First-principles data

According to PET-MAD-S 1.6+D3(BJ) (machine-learned potential), PN₂F₅ (P1, #1) has a lowest q = 0 optical phonon frequency ν_opt (minus sign if imaginary) of 17.20 1/cm. At the DFT-PBEsol level, ScO₂ (C2/m, #12) (under biaxial strain of +2.4% in the (001) plane) shows a cell volume per atom of 10.6 A^3/atom.